Simulation summary

beryllium telluride (BeTe) (space group F-43m, no. 216), +2% uniaxial strain parallel to [111] / PBEsol on HSE06 bands + SOC / isotropically averaged electron mobility μe at 300 K 399.6 cm² V⁻¹ s⁻¹ / electron mobility μe in the loading direction at T = 300 K 454.9 cm² V⁻¹ s⁻¹ / mean electron mobility transverse to the applied stress at 300 K 372.0 cm² V⁻¹ s⁻¹ / hole mobility at 300 K averaged over x, y and z 885.8 cm² V⁻¹ s⁻¹ / hole mobility parallel to the applied stress at 300 K 368.0 cm² V⁻¹ s⁻¹ / mean transverse hole mobility μh (⊥ loading axis, T = 300 K) 1145 cm² V⁻¹ s⁻¹; vs measured: unstrained BeTe (zincblende, F-43m): hole mobility = 20 cm²/(V s) (298 K)
CdBeSSe (space group R3m) / PBEsol on HSE06 bands + SOC / isotropically averaged electron mobility μe at 300 K 391.4 cm² V⁻¹ s⁻¹ / 300 K electron mobility parallel to the basal plane 350.9 cm² V⁻¹ s⁻¹ / electron mobility μe in the c direction at 300 K 472.4 cm² V⁻¹ s⁻¹ / hole mobility at 300 K averaged over x, y and z 63.21 cm² V⁻¹ s⁻¹ / mobility of holes parallel to the basal plane at T = 300 K 75.11 cm² V⁻¹ s⁻¹ / hole mobility parallel to c at T = 300 K 39.41 cm² V⁻¹ s⁻¹
C2 Hf1 Si1 (space group P3m1, no. 156), -0.8% equibiaxial strain in (0001) / PBEsol on HSE06 bands + SOC / isotropically averaged electron mobility μe at 300 K 561.0 cm² V⁻¹ s⁻¹ / electron mobility at 300 K averaged over directions in the strained plane 777.7 cm² V⁻¹ s⁻¹ / electron mobility μe normal to the strain plane at 300 K 127.5 cm² V⁻¹ s⁻¹ / hole mobility at 300 K averaged over x, y and z 71.30 cm² V⁻¹ s⁻¹ / μh (strain-plane average, 300 K) 87.55 cm² V⁻¹ s⁻¹ / μh,⊥ (⊥ to strained plane, T = 300 K) 38.80 cm² V⁻¹ s⁻¹
Be1 S2 Zn1 (space group P-4m2, no. 115), -2.4% uniaxial strain parallel to [001] / PBEsol on HSE06 bands + SOC / isotropically averaged electron mobility μe at 300 K 102.6 cm² V⁻¹ s⁻¹ / electron mobility μe in the loading direction at T = 300 K 49.47 cm² V⁻¹ s⁻¹ / mean electron mobility transverse to the applied stress at 300 K 129.2 cm² V⁻¹ s⁻¹ / hole mobility at 300 K averaged over x, y and z 88.88 cm² V⁻¹ s⁻¹ / hole mobility parallel to the applied stress at 300 K 89.88 cm² V⁻¹ s⁻¹ / mean transverse hole mobility μh (⊥ loading axis, T = 300 K) 88.38 cm² V⁻¹ s⁻¹
beryllium oxide (BeO) (space group P42/mnm, no. 136), applied [100]–[001] shear of +2.25% / PBEsol on HSE06 bands + SOC / isotropically averaged electron mobility μe at 300 K 454.3 cm² V⁻¹ s⁻¹
ordered Mg0.5Hg0.5S (space group P-4m2, no. 115), +1% equibiaxial strain in (001) / PBEsol on HSE06 bands + SOC / isotropically averaged electron mobility μe at 300 K 216.1 cm² V⁻¹ s⁻¹ / electron mobility at 300 K averaged over directions in the strained plane 216.9 cm² V⁻¹ s⁻¹ / electron mobility μe normal to the strain plane at 300 K 214.5 cm² V⁻¹ s⁻¹
ScGaN2 (space group R-3m), -0.5% biaxial strain in the (0001) plane / PBEsol on HSE06 bands + SOC / isotropically averaged electron mobility μe at 300 K 285.0 cm² V⁻¹ s⁻¹ / electron mobility at 300 K averaged over directions in the strained plane 276.1 cm² V⁻¹ s⁻¹ / electron mobility μe normal to the strain plane at 300 K 302.8 cm² V⁻¹ s⁻¹ / hole mobility at 300 K averaged over x, y and z 122.6 cm² V⁻¹ s⁻¹ / μh (strain-plane average, 300 K) 60.57 cm² V⁻¹ s⁻¹ / μh,⊥ (⊥ to strained plane, T = 300 K) 246.5 cm² V⁻¹ s⁻¹
cubic boron arsenide, +2.4% equibiaxial strain in (110) / PBEsol on HSE06 bands + SOC / isotropically averaged electron mobility μe at 300 K 1489 cm² V⁻¹ s⁻¹ / electron mobility at 300 K averaged over directions in the strained plane 1619 cm² V⁻¹ s⁻¹ / electron mobility μe normal to the strain plane at 300 K 1230 cm² V⁻¹ s⁻¹ / hole mobility at 300 K averaged over x, y and z 4274 cm² V⁻¹ s⁻¹ / μh (strain-plane average, 300 K) 2475 cm² V⁻¹ s⁻¹ / μh,⊥ (⊥ to strained plane, T = 300 K) 7871 cm² V⁻¹ s⁻¹
B3 In1 N4 (space group P-43m, no. 215) / PBEsol on HSE06 bands + SOC / isotropically averaged electron mobility μe at 300 K 82.71 cm² V⁻¹ s⁻¹
antifluorite Li2Se (space group Fm-3m), -0.8% uniaxial strain along [001] / PBEsol on HSE06 bands + SOC / isotropically averaged electron mobility μe at 300 K 122.5 cm² V⁻¹ s⁻¹ / electron mobility μe in the loading direction at T = 300 K 101.7 cm² V⁻¹ s⁻¹ / mean electron mobility transverse to the applied stress at 300 K 132.9 cm² V⁻¹ s⁻¹ / hole mobility at 300 K averaged over x, y and z 28.33 cm² V⁻¹ s⁻¹ / hole mobility parallel to the applied stress at 300 K 29.23 cm² V⁻¹ s⁻¹ / mean transverse hole mobility μh (⊥ loading axis, T = 300 K) 27.89 cm² V⁻¹ s⁻¹
GeSiC2 (space group P-4m2) / PBEsol on HSE06 bands + SOC (remark: doubtful) / isotropically averaged electron mobility μe at 300 K 1336 cm² V⁻¹ s⁻¹ / 300 K electron mobility parallel to the basal plane 1009 cm² V⁻¹ s⁻¹ / electron mobility at 300 K averaged over directions in the strained plane 1500 cm² V⁻¹ s⁻¹ / electron mobility μe normal to the strain plane at 300 K 1009 cm² V⁻¹ s⁻¹ / hole mobility at 300 K averaged over x, y and z 381.1 cm² V⁻¹ s⁻¹ / mobility of holes parallel to the basal plane at T = 300 K 384.0 cm² V⁻¹ s⁻¹
magnesium germanium nitride (MgGeN2) (space group P3m1, no. 156), +0.75% equibiaxial strain in (0001) / PBEsol on HSE06 bands + SOC / isotropically averaged electron mobility μe at 300 K 573.4 cm² V⁻¹ s⁻¹ / electron mobility at 300 K averaged over directions in the strained plane 621.8 cm² V⁻¹ s⁻¹ / electron mobility μe normal to the strain plane at 300 K 476.8 cm² V⁻¹ s⁻¹
wurtzite zinc sulfide (space group P63mc, no. 186), +1.6% uniaxial strain parallel to [0001] / PBEsol on HSE06 bands + SOC / isotropically averaged electron mobility μe at 300 K 452.3 cm² V⁻¹ s⁻¹ / electron mobility μe in the loading direction at T = 300 K 487.6 cm² V⁻¹ s⁻¹ / mean electron mobility transverse to the applied stress at 300 K 434.6 cm² V⁻¹ s⁻¹ / hole mobility at 300 K averaged over x, y and z 41.05 cm² V⁻¹ s⁻¹ / hole mobility parallel to the applied stress at 300 K 29.16 cm² V⁻¹ s⁻¹ / mean transverse hole mobility μh (⊥ loading axis, T = 300 K) 46.99 cm² V⁻¹ s⁻¹; vs measured: ZnS (cubic, -43m, F-43m): electron mobility = 165 cm²/(V s) (300 K, undoped); unstrained ZnS (cubic, F-43m): hole mobility = 0.001 m²/(V s) (298 K)
B3 zinc oxide / PBEsol on HSE06 bands + SOC / isotropically averaged electron mobility μe at 300 K 314.1 cm² V⁻¹ s⁻¹; vs measured: ZnO (adamantine, P63mc): electron mobility = 200 cm²/(V s) (300 K, Hall mobility)
ordered Ga0.5Al0.5P (space group P3m1, no. 156), -2% equibiaxial strain in (0001) / PBEsol on HSE06 bands + SOC / isotropically averaged electron mobility μe at 300 K 453.7 cm² V⁻¹ s⁻¹ / electron mobility at 300 K averaged over directions in the strained plane 410.1 cm² V⁻¹ s⁻¹ / electron mobility μe normal to the strain plane at 300 K 540.7 cm² V⁻¹ s⁻¹ / hole mobility at 300 K averaged over x, y and z 201.2 cm² V⁻¹ s⁻¹ / μh (strain-plane average, 300 K) 239.1 cm² V⁻¹ s⁻¹ / μh,⊥ (⊥ to strained plane, T = 300 K) 125.4 cm² V⁻¹ s⁻¹
AlBP2 (space group P3m1), +0.5% biaxial strain in the (11-20) plane / PBEsol on HSE06 bands + SOC / isotropically averaged electron mobility μe at 300 K 647.9 cm² V⁻¹ s⁻¹ / electron mobility at 300 K averaged over directions in the strained plane 730.6 cm² V⁻¹ s⁻¹ / electron mobility μe normal to the strain plane at 300 K 482.4 cm² V⁻¹ s⁻¹ / hole mobility at 300 K averaged over x, y and z 332.8 cm² V⁻¹ s⁻¹ / μh (strain-plane average, 300 K) 197.0 cm² V⁻¹ s⁻¹ / μh,⊥ (⊥ to strained plane, T = 300 K) 604.4 cm² V⁻¹ s⁻¹